Computed values

α-cristobalite SiO2(101) with 4.9 OCH3 per nm², reaction C-H* + RuO4 → C-(RuO4·H)*, 1.63 nm² cell / optB88-vdW//r2SCAN+rVV10 (remark: not checked against measurements) / ΔE<sub>rxn</sub> (separated reactants → adsorbed products, surface annealed) -1.47 eV
pristine Ru(0001), reaction Hf(NMe2)4 → C8H23HfN4* + H* (by C-H scission; Hf(NMe2)4 = tetrakis(dimethylamido)hafnium) at a full inhibitor layer of pentanenitrile (bound by BuCN → C5H8N* + ½ H2; 2.5 per nm²), less one molecule per cell,, 1.57 nm² surface unit cell / rev-vdW-DF2//r2SCAN+rVV10 (remark: not checked against measurements; a higher saddle may lie on the way; an unconfirmed saddle) / TS energy relative to separated reactants -1.34 eV / activation barrier relative to the adsorbed state 0.26 eV / change in transition-state energy due to the inhibitor (inhibited − uninhibited, most favorable site on each) 1.50 eV
amorphous WO<sub>3</sub> with 4.1 × 10¹⁴ OH/cm² (model of W native oxide), reaction C5H13O3Si* + H2 → C5H14O3Si + H* at a full inhibitor layer of trimethoxy(propyl)silane (bound by Si(nPr)(OMe)3 + H* → SiC5H13O2* + CH4O; 2.0 per nm²), at a gas pressure of 10 Pa, in a 1.46 nm² simulation cell / transition-state theory on optB88-vdW//r2SCAN+rVV10 (remark: r2SCAN+rVV10 missed its lab check on layers' densities and losses; one patch of a glass that a learned potential made; the adsorbed and transition states count from slightly different forms of the surface; the reference surface relaxed to a lower form) / log10 of the net rate per site in s⁻¹ at 150 °C, ignoring competing reactions -22.3 / log10 of the net rate per site in s⁻¹ at 250 °C, ignoring competing reactions -17.6 / log10 of the net rate per site in s⁻¹ at 350 °C, ignoring competing reactions -14.4 / log10 of the net rate per site in s⁻¹ at 450 °C, ignoring competing reactions -12.1
β-Si<sub>3</sub>N<sub>4</sub>(0001) slab with surface densities of 6.0 nm⁻² for Cl and 6.0 nm⁻² for NH, tetrakis(dimethylamido)hafnium adsorbed, at a gas pressure of 10 Pa, in a 1.50 nm² simulation cell / transition-state theory on ωB97M-V//r2SCAN+rVV10 (remark: not checked against measurements) / log10 of the equilibrium site occupancy (fraction of sites) by the intact molecule at 250 °C, neglecting reactions -9.4
TiN (100), bare, MoCl5 adsorbed on a full inhibitor layer of pentanenitrile (bound by BuCN → C5H8N* + ½ H2; 2.8 per nm²), 1.78 nm² surface unit cell / r2SCAN+rVV10 (remark: not checked against measurements) / molecular adsorption energy (negative if bound) -3.78 eV
bare Cu(111), reaction Hf(MeCp)2Me2 → C14H19Hf* + H* (by C-H scission; Hf(MeCp)2Me2 = dimethylbis(methylcyclopentadienyl)hafnium), 1.48 nm² cell / r2SCAN+rVV10 / q<sub>B</sub>(reacting Cu, TS) from Bader charge analysis 0.14 e / q<sub>B</sub>(reacting C, TS) from Bader charge analysis -0.41 e / q<sub>B</sub>(reacting H, TS) from Bader charge analysis -0.04 e
bare W(110), reaction Hf(NMe2)4 → C8H23HfN4* + H* (by C-H scission; Hf(NMe2)4 = tetrakis(dimethylamido)hafnium) at a full inhibitor layer of butylsilane (bound by SiH3(nBu) → SiC4H11* + ½ H2; 4.7 per nm²), 1.48 nm² cell, gas at 10 Pa / transition-state theory on r2SCAN+rVV10 (remark: not checked against measurements; a product has no bond to the surface, and might desorb; assumes that the H is carried off; with estimated vibrations) / log10 of the net rate per site in s⁻¹ at 150 °C, ignoring competing reactions -29.6 / log10 of the net rate per site in s⁻¹ at 250 °C, ignoring competing reactions -25.2 / log10 of the net rate per site in s⁻¹ at 350 °C, ignoring competing reactions -22.2
Ge(100)-2×1:H, with a single H on every dimer atom, reaction Ge-H* + SiCl4 → Ge-SiCl3* + HCl, 1.28 nm² surface unit cell / optB88-vdW//r2SCAN+rVV10 (remark: not checked against measurements) / E(adsorbed products) − E(separated reactants) -0.07 eV / overall reaction energy, separated reactants to separated products 0.12 eV / by-product desorption energy 0.19 eV